{"formula": "C13H14BrNO4", "sg": "C2", "xc": "r2SCAN+rVV10", "volume [Å³ per atom]": 9.9}
{"formula": "NpO4Ta", "sg": "P2/c", "xc": "r2SCAN+U", "volume [Å³ per atom]": 13.4}
{"formula": "In5PdTi4", "sg": "P4/mmm", "xc": "r²SCAN", "volume [Å³ per atom]": 18.9}
{"formula": "CaRu2Si2", "sg": "I4/mmm", "xc": "r²SCAN", "volume [Å³ per atom]": 16.9}
{"formula": "Cl5InMnPb", "sg": "C2/c", "xc": "r2SCAN+U+rVV10", "volume [Å³ per atom]": 30.8}
{"formula": "Br8Co2CsLa", "sg": "R-3", "xc": "r2SCAN+U+rVV10", "volume [Å³ per atom]": 33.2}
{"formula": "AgVF6", "sg": "P42/mcm", "xc": "r²SCAN", "volume [Å³ per atom]": 13.1}
{"formula": "CuGaRuSc", "sg": "F-43m", "xc": "r²SCAN", "volume [Å³ per atom]": 14.7}